Computed values

formula	symmetry	system	theory	remark	E_form [eV]
InAu2Sb	P-6m2	neutral In-on-Sb antisite, 32-atom cell, from the pure elements	WC	doubtful: it includes the strain energy of another functional's geometry	-0.52
YSc5InN7	Cm	neutral N vacancy (site 6 of 7), 28-atom cell, from the pure elements	PET-OMat-S (machine-learned potential)	-	1.98
rhombohedral Ca2Rh3AgO8	R3m, rhombohedral	neutral Va_O center (next to 1 Ca, 3 O and 3 Rh), 56-atom supercell, referenced to the pure elements	r²SCAN+D3(BJ)-ATM	-	3.42
tetragonal HfRuPtSi2	I-4m2, tetragonal	neutral Ru_Pt center, 45-atom supercell, referenced to the pure elements	r2SCAN	-	0.13
monoclinic Cd8S2Se5Te	Cm, monoclinic	neutral Va_Se center (site 2 of 5), 32-atom supercell, referenced to the pure elements	N12	doubtful: it includes the strain energy of another functional's geometry	2.72
orthorhombic Ca5Si2Bi	Fmmm, orthorhombic	neutral Ca_Bi center, 32-atom supercell, referenced to the pure elements	HSE06	doubtful: it includes the strain energy of another functional's geometry	4.57
triclinic In2Ga3P4Sb	P1, triclinic	neutral Va_In center (site 1 of 2), 30-atom supercell, referenced to the pure elements	BEEF-vdW	doubtful: it includes the strain energy of another functional's geometry	2.88
monoclinic CdZn3STe3	Pm, monoclinic	neutral Va_Te center (site 2 of 3), 32-atom supercell, referenced to the pure elements	PBEsol	-	3.05
tetragonal YTi3Pd12	P4/mmm, tetragonal	neutral B_i center, 32-atom supercell, referenced to the pure elements	r2SCAN	-	0.78
AuAlS2	R-3m	neutral Ar interstitial, 64-atom cell, from the pure elements	r2SCAN	-	2.70
orthorhombic SnGe2	Pmm2, orthorhombic	neutral Va_Ge center (site 4 of 8), 24-atom supercell, Sn-rich conditions	HSE06	doubtful: it includes the strain energy of another functional's geometry	2.59
Ga8As5Sb3	Pmm2	neutral Sb vacancy (site 1 of 2), 32-atom cell, from the pure elements	r2SCAN	-	3.01
triclinic Pt4SSe5Te2	P1, triclinic	neutral Se_i center, 24-atom supercell, referenced to the pure elements	HSE06	doubtful: it includes the strain energy of another functional's geometry	1.96
monoclinic IrPd3Ni4Si8	Cm, monoclinic	neutral Pd_i center, 32-atom supercell, referenced to the pure elements	HSE06	doubtful: it includes the strain energy of another functional's geometry	-0.18
cubic Cd4Al6O12S	I-43m, cubic	neutral He_i center, 46-atom supercell, referenced to the pure elements	r2SCAN	-	0.35
tetragonal Ti2CoAl2	I4mm, tetragonal	neutral Va_Al center (12-fold site), 25-atom supercell, referenced to the pure elements	PBEsol	-	2.99
hexagonal SrAuSi	P63/mmc, hexagonal	neutral Si_Au center, 24-atom supercell, referenced to the pure elements	PBEsol	-	-0.08
cubic ScPt7	Fm-3m, cubic	neutral Sc_Pt center (next to 12 Pt), 32-atom supercell, Sc-rich conditions	PET-OMat-S (machine-learned potential)	-	-4.67
Sr4MgZn3	Pmm2	neutral Mg-on-Sr antisite (next to 7 Zn), 32-atom cell, from the pure elements	r²SCAN+rVV10	-	0.58
tetragonal RuCu3Al4	P4/mmm, tetragonal	neutral Va_Cu center (site 2 of 3), 32-atom supercell, referenced to the pure elements	HSE06	doubtful: it includes the strain energy of another functional's geometry	0.30
Y8Si5As	I-4	neutral Si vacancy (site 1 of 2), 28-atom cell, from the pure elements	OFR2	doubtful: it includes the strain energy of another functional's geometry	2.76
InGa3P3Sb	Pmm2	neutral Ga interstitial, 32-atom cell, from the pure elements	TM	doubtful: it includes the strain energy of another functional's geometry	2.25
SrSnS3	Cmcm	neutral Sr interstitial, 30-atom cell, from the pure elements	rev-vdW-DF2	doubtful: it includes the strain energy of another functional's geometry	-0.28
InGa4AlN6	R3	neutral Al-on-Ga antisite (site 2 of 2), 24-atom cell, from the pure elements	MACE-MPA-0 (machine-learned potential)	-	-1.81